Computed values

Calculations on the aqueous conversion of [Mg(NO3)(H2O)5]⁺ (octahedral, singlet, ligand bound by 1 O) to [Mg(NO3)(H2O)4]⁺ (octahedral, singlet, ligand bound by 2 O) (balanced by liquid water; ligand, in any protonation state: nitrate) with PBE0-D3(BJ)/SMD//B3LYP-D4 with no outer waters (remark: not checked against measurements) yield a standard-state Gibbs free energy change (25 °C) of 3.6 kJ mol⁻¹.
With ωB97M-V/SMD//B3LYP-D4 with no outer waters, we obtain for the aqueous conversion of [CoF5(H2O)]²⁻ (octahedral, singlet) to [CoF5(H2O)]²⁻ (octahedral, quintet) (remark: not checked against measurements; a species may have a lower form) a standard-state Gibbs free energy change (25 °C) of -11.5 kJ mol⁻¹.